Computed values

Q: What does DFT-r2SCAN give for the (001) face of perovskite GdGaO3 (outermost layer O, subsurface 2 O and Gd)?
A: The E_surf is 1.51 J/m^2.

Task: estimate the DFT-HSE06 result for the (010) surface of La3AlO6 in Cmc21 (ending in 2 O over O, from the bulk band edges).
Answer: electron affinity χ 0.55 eV

Q: What does DD-RSH-CAM give for a Mo self-interstitial in molybdenite (MoS2) in P63/mmc, hexagonal?
A: The transition level ε(3+/2+) measured from the VBM is 0.32 eV, the transition level ε(3+/2+) measured down from the CBM is 1.16 eV, the transition level ε(2+/+) measured from the VBM is 0.82 eV and the transition level ε(2+/+) measured down from the CBM is 0.65 eV.

Task: estimate the DFT-r2SCAN result for a random alloy of Ti5Ge0.75Si2.25 in P63/mcm, hexagonal.
Answer: atomic volume 15.5 Å³/atom

Q: What does r²SCAN+rVV10 give for a neutral Te vacancy in Tm2Te3 in Fddd (site 16e at 0.38 0.12 0.12, Te-rich)?
A: The formation energy without structural relaxation is 4.16 eV.

Q: What does r²SCAN with HSE06 band edges give for Ca5 P8 in C2/m, monoclinic?
A: The p-type limit of EF − EV is -0.12 eV and the depth of the n-type pinning level below EC is -0.23 eV.

Task: estimate the DFT-r2SCAN result for the (101) face of As1 Li1 Yb1 in Pnma, orthorhombic (outermost layer Li, subsurface As).
Answer: electron work function 2.85 eV

Q: What does DFT-HSE06 give for a random alloy of ScNb0.5Ta0.5O4 in P2/c?
A: The band gap to the lowest conduction band at (0.5, 0, 0) on the Brillouin zone boundary is 5.63 eV and the energy of the lowest conduction band near the k-point (0.49, 0.31, 0.03) above the valence-band top is 5.64 eV.